First-principles data

tetragonal Zr-Mo-In compound Zr2MoIn [P4/mmm, No. 123] by PBEsol (remark: without LO-TO splitting) → ω_max(Γ) 222 cm-1
rhombohedral Cd5SSe3Te [R3m, No. 160], -1.2% uniaxial deformation along [11-20] by PET-MAD-S 1.6 (machine-learned potential) (remark: without LO-TO splitting) → ω_max(Γ) 273 cm-1
rhombohedral TaO (tantalum oxide) [R-3m, No. 166], under 8 GPa pressure by PBEsol (remark: without LO-TO splitting) → ω_max(Γ) 367 cm-1
cubic ordered Sr0.5Ca0.5Ag [Fm-3m, No. 225] by PET-MAD-S 1.6 (machine-learned potential) (remark: without LO-TO splitting) → ω_max(Γ) 161 cm-1
C54 TiGe2 [Fddd, No. 70], biaxial ε_∥ = +2%, (100) plane by HSE06 (remark: without LO-TO splitting) → ω_max(Γ) 288 cm-1
hexagonal La-Ir-Ni compound LaIr3Ni2 [P6/mmm, No. 191] by PET-OMat-S (machine-learned potential) (remark: without LO-TO splitting) → ω_max(Γ) 274 cm-1
orthorhombic SrO4Cl2 [Ccce, No. 68] by vdW-DF-cx (remark: doubtful: it relaxed to a cell whose proportions differ from the given one's by over 8%; without LO-TO splitting) → ω_max(Γ) 776 cm-1
Hf3TiPd2 [P4mm], -1.6% biaxial strain in the (001) plane by PBEsol (remark: without LO-TO splitting) → ω_max(Γ) 261 cm-1
ThOsH6 [R-3m] by PBEsol0 (remark: without LO-TO splitting) → ω_max(Γ) 2139 cm-1
rhombohedral ZrCoSi2 (zirconium cobalt silicide) [R-3m, No. 166] by LDA (remark: without LO-TO splitting) → ω_max(Γ) 413 cm-1
tetragonal CsLiZnTe2 (cesium lithium zinc telluride) [I-4m2, No. 119] by PET-OMat-S (machine-learned potential) (remark: without LO-TO splitting) → ω_max(Γ) 309 cm-1
tetragonal Co2CrSe4 (cobalt chromium selenide) [P-42m, No. 111], keeping the Co2CrS4 lattice by rVV10 (remark: without LO-TO splitting) → ω_max(Γ) 380 cm-1
Al4AsSb3 [P3m1], -1.5% uniaxial strain along [0001] by PBEsol (remark: without LO-TO splitting) → ω_max(Γ) 357 cm-1
rhombohedral La-Ni-Cu compound LaNiCu2 [R3m, No. 160] by PET-OMat-S (machine-learned potential) (remark: without LO-TO splitting) → ω_max(Γ) 234 cm-1
GaInSSe [R3m] by SevenNet-0 (machine-learned potential) (remark: without LO-TO splitting) → ω_max(Γ) 255 cm-1
monoclinic Pt-Au compound PtAu2 [C2/m, No. 12], -2.4% uniaxial deformation along [100] by PBEsol (remark: without LO-TO splitting) → ω_max(Γ) 172 cm-1
Cu2GaAlO4 [P-6m2] by PET-OMAD-S+D3(BJ) (machine-learned potential) (remark: without LO-TO splitting) → ω_max(Γ) 792 cm-1
cubic Nb-Ir compound NbIr3 [Pm-3m, No. 221], +3% strain along the [111] axis, no transverse cell relaxation by r2SCAN (remark: without LO-TO splitting) → ω_max(Γ) 173 cm-1
ZrPdSn [F-43m], +1% biaxial strain in the (111) plane by PET-MAD-S 1.6 (machine-learned potential) (remark: without LO-TO splitting) → ω_max(Γ) 200 cm-1
monoclinic ordered Cs0.25Rb0.75I2 [Cm, No. 8] by PBEsol (remark: without LO-TO splitting) → ω_max(Γ) 151 cm-1
monoclinic ZnHg5S5Te [Cm, No. 8] by PET-OMat-S (machine-learned potential) (remark: without LO-TO splitting) → ω_max(Γ) 357 cm-1
tetragonal Li2MgSiTe4 [I-42m, No. 121], -1% uniaxial deformation along [100] by r2SCAN (remark: without LO-TO splitting) → ω_max(Γ) 383 cm-1
hexagonal AgAlS2 (silver aluminum sulfide) [P6_3/mmc, No. 194] by r2SCAN (remark: without LO-TO splitting) → ω_max(Γ) 494 cm-1
monoclinic Ba2CaAl2As4 (barium calcium aluminum arsenide) [C2/m, No. 12] by PBEsol (remark: without LO-TO splitting) → ω_max(Γ) 371 cm-1
tetragonal Zr-Cu-Al compound ZrCuAl2 [P4/mmm, No. 123] by PBEsol (remark: without LO-TO splitting) → ω_max(Γ) 353 cm-1
Heusler SnNi2Ti by LDA (remark: without LO-TO splitting) → ω_max(Γ) 219 cm-1
trigonal Zr2C (zirconium carbide) [P-31m, No. 162] by PBEsol (remark: without LO-TO splitting) → ω_max(Γ) 553 cm-1
Na3In2GaO6 [P-31m] by r2SCAN (remark: without LO-TO splitting) → ω_max(Γ) 530 cm-1
chalcopyrite ZnGeSb2, biaxial ε_∥ = +3%, (001) plane by LDA (remark: without LO-TO splitting) → ω_max(Γ) 222 cm-1
Ag2CuSbSe4 [I-4] by r2SCAN (remark: without LO-TO splitting) → ω_max(Γ) 218 cm-1
trigonal Zr2HfS2Se4 [P3m1, No. 156], biaxial ε_∥ = -0.75%, (0001) plane by r2SCAN+D3(BJ) (remark: without LO-TO splitting) → ω_max(Γ) 328 cm-1
tetragonal CdBa2Te2F2 [P-4m2, No. 115], keeping the Ba2ZnTe2F2 lattice by PBEsol (remark: without LO-TO splitting) → ω_max(Γ) 266 cm-1